First-principles data

C₁₅H₁₇NO₃ in No. 4 by r²SCAN+rVV10 -> hole mass (along b) 26 m_e, hole mass (at 16° from [101]) 33 m_e
C₂₄H₃₈N₄NiO₄P₂S₄ in No. 2 by r²SCAN+rVV10 -> hole mass (at 12° from a) 20 m_e, hole mass (at 12° from the normal to the ab plane) 36 m_e
Ca₂ScSbO₆ in No. 12 by r²SCAN -> hole mass (along c) 1.5 m_e, hole mass (along b) 1.6 m_e, hole mass (normal to the bc plane) 10 m_e
C7H9N2O4P in P-1 by r²SCAN+rVV10 -> hole mass (at 19° from b) 3.0 m_e, hole mass (at 10° from a) 11 m_e, hole mass (at 8° from the normal to the ab plane) 17 m_e
strontium hydroxyfluoride in No. 31 by r²SCAN -> hole mass (along a) 5.8 m_e, hole mass (along c) 23 m_e
CsAgOsBr₆ in No. 149 by r²SCAN+rVV10 -> hole mass (in the ab plane) 2.8 m_e
NaYbMnO₃ in No. 63 by r²SCAN+U -> hole mass (along a) 4.9 m_e, hole mass (along b) 6.9 m_e, hole mass (along c) 7.3 m_e
Sr₃CaIrO₆ in No. 167 by r²SCAN -> hole mass (in the ab plane) 3.0 m_e, hole mass (along c) 2.2 m_e